Simulation summary

Task: estimate the r2SCAN+rVV10 result for the reaction [C6H6N]* + GaCl3 → Cl* + [C6H6N]GaCl2 at a full inhibitor layer of aniline (bound by aniline + OH* → C6H6N* + H2O; 4.2 per nm²), less one molecule per cell, on non-crystalline HfO₂ with 6.7 surface OH groups per square nanometer (A = 1.19 nm² per cell) (remark: not checked against measurements; in the adsorbed product the ligand only bridges to the surface; one patch of a glass that a learned potential made).
Answer: E(adsorbed products) − E(separated reactants) -1.02 eV